When a RhScZnO4(001) slab [Imma, no. 74] (top layer half a plane of Rh2O4, then Zn, from the bulk band edges) is calculated with r²SCAN, the ionization potential is 5.92 eV.
When the (001) surface of Sr2NiUO6 [P21/c] (ending in Sr2O2 over 2 O, from the bulk band edges) is calculated with HSE06, the ionization potential is 4.53 eV.
When a strontium orthoplumbate(101) slab [Pbam, no. 55] (top layer O, then O, from the bulk band edges) is calculated with HSE06, the ionization potential is 5.33 eV.
We ran r²SCAN+rVV10 on an In2BaAs2(10-1) slab [P2/m, no. 10] (top layer half a plane of Ba, then Ba, from the bulk band edges) and found that its ionization potential is 2.09 eV.
When a Cu3La8O16(01-1) slab [P1, no. 1] (top layer O, then La and O, from the bulk band edges) is calculated with r²SCAN, the ionization potential is 3.97 eV.
We ran r²SCAN on a weberite-type TaLa3O7(110) slab [Cmcm, no. 63] (top layer half a plane of O, then 2 O and La, from the bulk band edges) and found that its ionization potential is 5.82 eV.
When the (100) surface of Zn2AlO2N [Cmc21] (ending in ZnO over AlN, from the bulk band edges) is calculated with r²SCAN, the ionization potential is 5.91 eV.
We ran r²SCAN+rVV10 on a double perovskite LuLiCs2Cl6(111) slab (top layer half a plane of Li, then CsCl3, from the bulk band edges) and found that its ionization potential is 6.83 eV.
We ran r²SCAN on the (103) surface of NbN [I41md] (ending in Nb over NbN, from the bulk band edges) and found that its ionization potential is 4.46 eV.
We ran HSE06 on an AlTlI4(001) slab [P21/c, no. 14] (top layer I, then I and TlAl, from the bulk band edges) and found that its ionization potential is 7.11 eV.
When a CrLaS3(101) slab [Pnma, no. 62] (top layer S, then La, from the bulk band edges) is calculated with r²SCAN, the ionization potential is 5.35 eV.
We ran r²SCAN on a Ni4Ti2HfSb4(001) slab [I-42m, no. 121] (top layer half a plane of Ni, then HfSb2, from the bulk band edges) and found that its ionization potential is 4.63 eV.
We ran r²SCAN+rVV10 on a C22H24CuN4O4(111) slab [P-1, no. 2] (top layer half a plane of H, then half a plane of H and H, from the bulk band edges) and found that its ionization potential is 5.55 eV.
When a barium ditelluride(001) slab [Pnma, no. 62] (top layer Ba, then Te, from the bulk band edges) is calculated with HSE06, the ionization potential is 4.15 eV.
We ran HSE06 on the (001) surface of Ag2Pd(NO2)4 [P21/c] (ending in O (out of AgN2O) over O, AgN2 (out of AgN2O) and 3 O, from the bulk band edges) and found that its ionization potential is 7.49 eV.
When a Cu6Ca5O12(001) slab [P2/c, no. 13] (top layer O, then Ca, from the bulk band edges) is calculated with r²SCAN, the ionization potential is 4.66 eV.
When the (010) surface of La4O4Se2S [Amm2] (ending in 2 Se (out of La4O4Se2S) over La4O4Se2 (out of La4O4Se2S) and La4O4Se2S, from the bulk band edges) is calculated with HSE06, the ionization potential is 6.09 eV.
We ran r²SCAN on a CeLi2P2(0001) slab [P-3m1, no. 164] (top layer Li, then P, from the bulk band edges) and found that its ionization potential is 3.81 eV.
When a ZnMgS2(10-10) slab [P3m1, no. 156] (top layer MgS, then ZnS, from the bulk band edges) is calculated with HSE06, the ionization potential is 6.43 eV.
When a copper indium sulfide(100) slab [Pna21, no. 33] (top layer CuInS, then S, from the bulk band edges) is calculated with r²SCAN, the ionization potential is 5.15 eV. When CuInS2 (I-42d) is measured, the ionisation energy is 5.05 eV.
When the (-123) surface of Ca(H2PO4)2·H2O [P-1] (ending in H over H (out of CaH4O5), O (out of HPO2), H2O (out of CaH4O5), O (out of PO2), PO (out of PO2), H, CaH2O4 (out of CaH4O5), HPO (out of HPO2), HPO2, CaH3O5 (out of CaH4O5) and PO2, from the bulk band edges) is calculated with HSE06, the ionization potential is 8.02 eV.
When the (001) surface of Sr2LaSbO6 [P21/c] (ending in O over 2 Sr, O, 2 O, LaSb, 2 O, O, 2 Sr, O and O, from the bulk band edges) is calculated with HSE06, the ionization potential is 5.18 eV.
We ran HSE06 on a MgCs2Cl4(101) slab [Pnma, no. 62] (top layer 2 Cl, then Cs and Cl, from the bulk band edges) and found that its ionization potential is 7.70 eV.
When the (10-11) surface of SrMgCoF6 [P-31c] (ending in F (out of SrF2) over Co and F, from the bulk band edges) is calculated with HSE06, the ionization potential is 7.17 eV.